With PBE+D3(BJ), we obtain for trigonal CuAl2SnO6 in P-3m1 an average volume per atom of 11.1 Å³ per atom. With GFN1-xTB (tight binding), we obtain for WMoS2Se2 in P-6m2 (+1% biaxial strain in the (0001) plane) (remark: doubtful: it relaxed to a cell whose proportions differ from the given one's by over 8%) an average volume per atom of 18.5 Å³ per atom.